First-principles data

We ran r²SCAN on HSE06 geometries on Ti on Hf's site next to interstitial O in HfO2 [Pca21] (charge +1, spin 1/2, about C1 symmetry, nucleus: O with 1 O at 1.31 Å, 1 Ti at 2.16 Å and 1 Hf at 2.22 Å, part of the defect and with the most spin) (remark: this charge is never the stable one; the electron may be partly the host's own) and found that its net spin on the atom (in its Voronoi cell) is 0.459 electrons.